DFT results

Q: What does r2SCAN+rVV10//rev-vdW-DF2 give for the surface step Al(CH3)2Cl* → Al(CH3)Cl* + CH3* on aluminum/copper-terminated η2-CuAl(001), cell axes b < c < a (remark: this method puts whole depositions too far uphill)?
A: The ΔE_rxn (species adsorbed separately) is 0.09 eV.